Calculations on tetragonal MoSi2 [I4/mmm] (ideal stoichiometry) with r2SCAN + transition-state theory with r2SCAN vibrations (remark: this method missed its lab check on diffusion in compounds; uses lower magnetic states in which it wasn't relaxed; may not be converged with the cell's size; a lower path may exist) yield an in-plane (basal) diffusion activation energy Q of Mo at 300 °C (net atomic transport, not tracer) of 6.97 eV, a log10 D of Mo (D in cm²/s, net transport, not tracer) at 100 °C, perpendicular to the c axis of -93.0, a log10 D of Mo (D in cm²/s, net transport, not tracer) at 300 °C, perpendicular to the c axis of -60.2, a log10 D of Mo (D in cm²/s, net transport, not tracer) at 400 °C, perpendicular to the c axis of -51.1, a pre-exponential factor of the net-transport (non-tracer) diffusion coefficient of Mo in the basal plane of 10 cm²/s and an activation volume of the non-tracer, net-transport diffusivity of Mo within the ab plane of 1.25 atomic volumes.